Q: What does LDA give for h-BN?
A: The mean electron effective mass is 0.51 m_e.

Task: estimate the LDA result for SnTaHfS6 (P3m1) (at 1 GPa).
Answer: density of states within about 0.2 eV of the Fermi level 0.253 states/eV per atom